Crystal  Case  Functional  Result
intermediate in the aqueous cleavage of the Ti-O bond of TiF3-OTi(OH)3 (a cluster model of TiO2) by HF with H3O⁺  3 further explicit waters, etchant at 1 mol/L, its parts already together, a path on which the metal first binds the new group; at this point: with the bond whole and a new group other than water on the metal  ωB97M-V/SMD//B3LYP-D4  Ti-O WBO (bond to leaving group) 0.61; IAO partial charge of the central Ti 1.63 e; leaving-oxygen IAO charge -0.66 e
the third intermediate in the aqueous cleavage of the Ti-O bond of Ti(OH)3-OTi(OH)3 (a cluster model of TiO2) by HF2⁻  3 further explicit waters, etchant at 1 mol/L, a path on which the metal first binds the new group; at this point: with the bond whole and a new group other than water on the metal  ωB97M-V/SMD//B3LYP-D4  Ti-O WBO (bond to leaving group) 0.45; IAO partial charge of the central Ti 1.49 e; leaving-oxygen IAO charge -0.82 e
third intermediate in the aqueous cleavage of the Ti-O bond of Ti(OH)3-OTi(OH)3 (a cluster model of TiO2) by H2PO4⁻  3 further explicit waters, etchant at 1 mol/L, a path on which the metal first binds the new group; at this point: with the bond whole and a new group other than water on the metal  ωB97M-V/SMD//B3LYP-D4  Ti-O WBO (bond to leaving group) 0.26; IAO partial charge of the central Ti 1.47 e; leaving-oxygen IAO charge -0.79 e
second intermediate in the aqueous cleavage of the Ti-O bond of Ti(OH)3-OTi(OH)3 (a cluster model of TiO2) by HF with H3O⁺  3 further explicit waters, etchant at 1 mol/L, its parts already together, a path on which the metal first binds the new group; at this point: with the bond whole and a new group other than water on the metal  ωB97M-V/SMD//B3LYP-D4  Ti-O WBO (bond to leaving group) 0.32; IAO partial charge of the central Ti 1.51 e; leaving-oxygen IAO charge -0.77 e; new-bond Ti–F Wiberg index 0.74
second transition state in the aqueous cleavage of the Ti-O bond of Ti(OH)3-OSi(OH)3 (a cluster model of a silicate of Ti) by HF  3 further explicit waters, etchant at 1 mol/L, a path on which the metal first binds the new group; at this point: H transfer  ωB97M-V/SMD//B3LYP-D4  Ti-O WBO (bond to leaving group) 0.39; IAO partial charge of the central Ti 1.46 e; leaving-oxygen IAO charge -0.94 e
the transition state in the aqueous cleavage of the Ti-O bond of TiF3-OTi(OH)3 (a cluster model of TiO2) by water  3 further explicit waters, in pure water, hydrolysis; at this point: Ti-O breaks  ωB97M-V/SMD//B3LYP-D4  Ti-O WBO (bond to leaving group) 0.05; IAO partial charge of the central Ti 1.62 e; leaving-oxygen IAO charge -0.78 e
third transition state in the aqueous cleavage of the Ti-O bond of Ti(OH)3-OSi(OH)3 (a cluster model of a silicate of Ti) by HF2⁻  3 further explicit waters, etchant at 1 mol/L, a path on which the metal first binds the new group; at this point: 2 H transfers  ωB97M-V/SMD//B3LYP-D4  Ti-O WBO (bond to leaving group) 0.39; IAO partial charge of the central Ti 1.58 e; leaving-oxygen IAO charge -0.95 e
transition state in the aqueous cleavage of the Ti-O bond of Ti(OH)3-OSi(OH)3 (a cluster model of a silicate of Ti) by acid hydrolysis with H3O⁺  3 further explicit waters, etchant at 1 mol/L, hydrolysis; at this point: Ti-O breaks  ωB97M-V/SMD//B3LYP-D4  Ti-O WBO (bond to leaving group) 0.04; IAO partial charge of the central Ti 1.53 e; leaving-oxygen IAO charge -0.92 e
third transition state for Ti–O bond cleavage in TiF3-OTi(OH)3 (TiO2 cluster model) by H3PO4 in water  3 further explicit waters, etchant at 1 mol/L, a path on which the metal first binds the new group; at this point: Ti-O breaks  ωB97M-V/SMD//B3LYP-D4  Ti-O WBO (bond to leaving group) 0.04; IAO partial charge of the central Ti 1.66 e; leaving-oxygen IAO charge -0.75 e
the third transition state in the aqueous cleavage of the Ti-O bond of Ti(OH)3-OTi(OH)3 (a cluster model of TiO2) by HF  3 further explicit waters, etchant at 1 mol/L, a path on which the metal first binds the new group; at this point: Ti-O breaks  ωB97M-V/SMD//B3LYP-D4  Ti-O WBO (bond to leaving group) 0.09; IAO partial charge of the central Ti 1.56 e; leaving-oxygen IAO charge -0.77 e
the second transition state in the aqueous cleavage of the Ti-O bond of Ti(OH)2F-OTi(OH)3 (a cluster model of TiO2) by H2O2 (keeping its O-O bond)  3 further explicit waters, etchant at 1 mol/L, a path on which the metal first binds the new group; at this point: H transfer  ωB97M-V/SMD//B3LYP-D4  Ti-O WBO (bond to leaving group) 0.97; IAO partial charge of the central Ti 1.54 e; leaving-oxygen IAO charge -0.74 e
TS2 structure on the Ti–O cleavage pathway of Ti(OH)3-OTi(OH)3 (a molecular model of TiO2) reacting with NH3 in water  3 further explicit waters, etchant at 1 mol/L, a path on which the metal first binds the new group; at this point: H transfer  ωB97M-V/SMD//B3LYP-D4  Ti-O WBO (bond to leaving group) 0.70; IAO partial charge of the central Ti 1.52 e; leaving-oxygen IAO charge -0.81 e